Calculated properties

r2SCAN50 gives ordered Ga<sub>0.125</sub>Al<sub>0.875</sub>Sb<sub>0.5</sub>As<sub>0.5</sub> (Pmm2, orthorhombic) (remark: doubtful: it includes the strain energy of another functional's geometry) an E<sub>mix</sub> (ref. GaAl<sub>7</sub>As<sub>8</sub> and GaAl<sub>7</sub>Sb<sub>8</sub>, both Pmm2) of 42.81 meV per atom.